First-principles data

Formula  Space group  Functional  Fermi-level density of states [per eV per atom]
orthorhombic NiCoVS$_4$  Imma  r2SCAN meta-GGA  0.64
tetragonal Zr$_2$SiAsTe$_2$  P-4m2  r²SCAN+rVV10  0.23
monoclinic Hf$_2$CoIn  C2/m  r2SCAN meta-GGA  0.76
monoclinic SrInAl  C2/m  r2SCAN meta-GGA  0.24
orthorhombic YZrNi$_{10}$  Pmmm  r2SCAN meta-GGA  0.71
Cr2CoIr5  Amm2  r2SCAN meta-GGA  0.76
orthorhombic Ag$_6$Au$_5$Sb  Immm  r2SCAN meta-GGA  0.26
Mg3CuGa2  Ibam  r2SCAN meta-GGA  0.28
tetragonal YNiGa$_3$Ge  I4mm  r2SCAN meta-GGA  0.36
tetragonal Zr$_2$Ni$_4$AlSi$_3$  P-4m2  r2SCAN meta-GGA  0.43
TiTa2Nb  P4/mmm  r2SCAN meta-GGA  1.35
tetragonal ScMg$_2$Zr  P4/mmm  r2SCAN meta-GGA  0.86